| crystal | space group | method | computed band-gap energy [eV] |
|---|---|---|---|
| PbPuRb2Te4 | P2/m, no. 10 | r2SCAN+rVV10 | 0.2 |
| Cs4Np3O12Pb | Im-3m, no. 229 | DFT-HSE06 | 3.3 |